When the reaction Si-H + H2O → Si-OH + H2 of one molecule with one Si-H bond in hydrogenated amorphous silicon carbon nitride (SiCN:H) with 39 at.% H (model composition Si36N22C28H54) (at one 1.5 Å bond picked for a low transition state, with the attacked Si bonded to 1 H, 1 N and 2 C, and the leaving H to 1 Si, at the transition state) is calculated with r2SCAN+rVV10 (remark: the glass is a bond-switching model), the imag. freq. (rest of host fixed) is 1108 1/cm, the Si–H distance for the scissile bond (attacked to departing atom) is 1.81 angstrom, the Si–O distance (attacked atom to the molecule's O) is 1.92 angstrom, the d(O_molecule–H_transferred) is 1.16 angstrom and the H···H separation (leaving atom to transferred atom) is 1.07 angstrom.

When the reaction Si-O + H2O → Si-OH + H-O of one molecule with one Si-O bond in low-density a-SiO2 (at one 1.63 Å bond picked for a low transition state and for a low product, with the attacked Si bonded to 4 O, and the leaving O to 2 Si at an angle of 160° to the bond, at the transition state) is calculated with r2SCAN+rVV10 (remark: the glass is a bond-switching model), the imag. freq. (rest of host fixed) is 582 1/cm, the Si–O distance for the scissile bond (attacked to departing atom) is 2.05 angstrom, the Si–O distance (attacked atom to the molecule's O) is 1.76 angstrom, the d(O_molecule–H_transferred) is 1.17 angstrom and the O(leaving)–H(transferred) distance is 1.23 angstrom.

We ran r2SCAN+rVV10 on the reaction Si-O + H2 → Si-H + H-O of one molecule with one Si-O bond in porous organosilicate glass (SiCOH) with two methyl groups to three Si (modelled as Si27C18O45H54) (at one 1.64 Å bond picked for a low transition state and for a low product, with the attacked Si bonded to 3 O and 1 C, and the leaving O to 2 Si at an angle of 128° to the bond, at the transition state) (remark: the glass is a bond-switching model) and found that its imag. freq. (rest of host fixed) is 884 1/cm, its Si–O distance for the scissile bond (attacked to departing atom) is 1.85 angstrom, its Si(attacked)–H(attacking, from the molecule) distance is 1.71 angstrom, its internuclear distance r between the attacking and transferred H atoms of the molecule is 1.23 angstrom and its O(leaving)–H(transferred) distance is 1.07 angstrom.

We ran r2SCAN+rVV10 on the reaction Si-H + CH3OH → Si-OCH3 + H2 of one molecule with one Si-H bond in hydrogenated amorphous silicon nitride (SiN:H) with 20% H (modelled as Si44N62H26) (at one 1.47 Å bond picked as typical, with the attacked Si bonded to H at 1.47, N at 1.69, N at 1.70 and N at 1.71 Å, and the leaving H to 1 Si, at the transition state) (remark: the glass is a bond-switching model) and found that its imag. freq. (rest of host fixed) is 1062 1/cm, its Si–H distance for the scissile bond (attacked to departing atom) is 1.66 angstrom, its Si–O distance (attacked atom to the molecule's O) is 1.95 angstrom, its d(O_molecule–H_transferred) is 1.28 angstrom and its H···H separation (leaving atom to transferred atom) is 0.96 angstrom.

When the reaction Si-O + H2 → Si-H + H-O of one molecule with one Si-O bond in borophosphosilicate glass (Si28B6P4O75, B:P:Si = 3:2:14) (at one 1.61 Å bond picked for a low transition state, with the attacked Si bonded to 4 O, and the leaving O to 2 Si at an angle of 149° to the bond, at the transition state) is calculated with r2SCAN+rVV10 (remark: the glass is a bond-switching model; other bonds change too), the imag. freq. (rest of host fixed) is 410 1/cm, the Si–O distance for the scissile bond (attacked to departing atom) is 1.71 angstrom, the Si(attacked)–H(attacking, from the molecule) distance is 1.55 angstrom, the internuclear distance r between the attacking and transferred H atoms of the molecule is 1.58 angstrom and the O(leaving)–H(transferred) distance is 1.93 angstrom.

We ran r2SCAN+rVV10 on the reaction Si-O + H2O → Si-OH + H-O of one molecule with one Si-O bond in a-SiO_x with x = 1.5 (simulation cell: Si44O66) (at one 1.64 Å bond picked for a low transition state, with the attacked Si bonded to 3 O and 1 Si, and the leaving O to 2 Si at an angle of 141° to the bond, at the transition state) (remark: the glass is a bond-switching model) and found that its imag. freq. (rest of host fixed) is 679 1/cm, its Si–O distance for the scissile bond (attacked to departing atom) is 2.01 angstrom, its Si–O distance (attacked atom to the molecule's O) is 1.79 angstrom, its d(O_molecule–H_transferred) is 1.14 angstrom and its O(leaving)–H(transferred) distance is 1.27 angstrom.

When the reaction La-O + H2O → La-OH + H-O of one molecule with one La-O bond in La2Si2O7 (amorphous) (at one 2.64 Å bond picked as typical, with the attacked La bonded to 8 O, and the leaving O to 1 Si and 3 La at angles of 94°, 98° and 113° to the bond, at the transition state) is calculated with r2SCAN+rVV10 (remark: a learned potential made the glass; other bonds change too; the attacked bond doesn't fully break; a higher saddle may lie on the way), the imag. freq. (rest of host fixed) is 138 1/cm, the La–O distance for the scissile bond (attacked to departing atom) is 2.77 angstrom, the La–O distance (attacked atom to the molecule's O) is 2.42 angstrom, the d(O_molecule–H_transferred) is 2.14 angstrom and the O(leaving)–H(transferred) distance is 0.98 angstrom.

We ran r2SCAN+rVV10 on the reaction Si-O + HF → Si-F + H-O of one molecule with one Si-O bond in amorphous carbon-doped silicon oxide (SiCOH) with a methyl/Si molar ratio of one third (represented by Si30C10O55H30) (at one 1.64 Å bond picked for a low transition state, with the attacked Si bonded to 3 O and 1 C, and the leaving O to 2 Si at an angle of 124° to the bond, at the transition state) (remark: the glass is a bond-switching model) and found that its imag. freq. (rest of host fixed) is 419 1/cm, its Si–O distance for the scissile bond (attacked to departing atom) is 1.79 angstrom, its Si–F distance (attacked atom to the molecule's F) is 1.98 angstrom, its d(F_molecule–H_transferred) is 1.27 angstrom and its O(leaving)–H(transferred) distance is 1.11 angstrom.

We ran r2SCAN+rVV10 on the reaction Si-Si + HF → Si-F + H-Si of one molecule with one Si-Si bond in hydrogenated amorphous silicon, with 10% H (modelled as H12Si108) (at one 2.43 Å bond picked for a low product, with the attacked Si bonded to 4 Si, and the leaving Si to 4 Si at angles of 62°, 91° and 119° to the bond, at the transition state) (remark: a learned potential made the glass; other bonds change too; the highest of 2 saddles) and found that its imag. freq. (rest of host fixed) is 511 1/cm, its separation between the attacked Si and the departing Si is 2.54 angstrom, its Si–F distance (attacked atom to the molecule's F) is 2.90 angstrom, its d(F_molecule–H_transferred) is 1.21 angstrom and its Si(leaving)–H(transferred) distance is 3.22 angstrom.

We ran r2SCAN+rVV10 on the reaction Si-CH3 + H2 → Si-H + CH4 of one molecule with one Si-CH3 bond in a-SiC:H (42 at.% H, Si40C44H60) (at one 1.86 Å bond picked as typical, with the attacked Si bonded to 4 C, and the leaving C to 3 H and 1 Si at angles of 107°, 113° and 114° to the bond, at the transition state) (remark: the glass is a bond-switching model; other bonds change too) and found that its imag. freq. (rest of host fixed) is 1234 1/cm, its Si–C distance for the scissile bond (attacked to departing atom) is 2.19 angstrom, its Si(attacked)–H(attacking, from the molecule) distance is 1.71 angstrom, its internuclear distance r between the attacking and transferred H atoms of the molecule is 1.00 angstrom and its C(leaving)–H(transferred) distance is 1.40 angstrom.

When the reaction B-C + H2O → B-OH + H-C of one molecule with one B-C bond in amorphous SiBCN network in which 8% of the atoms are hydrogen (simulation cell Si28B24N54C8H10) (at one 1.61 Å bond picked as typical, with the attacked B bonded to 2 N and 1 C, and the leaving C to 1 B and 3 Si at angles of 102°, 110° and 132° to the bond, at the transition state) is calculated with r2SCAN+rVV10 (remark: the glass is a bond-switching model; other bonds change too; a higher saddle may lie on the way), the imag. freq. (rest of host fixed) is 837 1/cm, the B–C distance for the scissile bond (attacked to departing atom) is 2.71 angstrom, the B–O distance (attacked atom to the molecule's O) is 1.39 angstrom, the d(O_molecule–H_transferred) is 1.16 angstrom and the C(leaving)–H(transferred) distance is 1.49 angstrom.

When the reaction Si-F + NH3 → Si-NH2 + HF of one molecule with one Si-F bond in fluorosilicate glass (SiOF) with 7% F (modelled as Si36F8O68) (at one 1.58 Å bond picked as typical, with the attacked Si bonded to F at 1.58, O at 1.60, O at 1.62 and O at 1.62 Å, and the leaving F to 1 Si, at the transition state) is calculated with r2SCAN+rVV10 (remark: the glass is a bond-switching model), the imag. freq. (rest of host fixed) is 389 1/cm, the Si–F distance for the scissile bond (attacked to departing atom) is 2.27 angstrom, the Si–N distance (attacked atom to the molecule's N) is 1.79 angstrom, the d(N_molecule–H_transferred) is 1.15 angstrom and the F(leaving)–H(transferred) distance is 1.32 angstrom.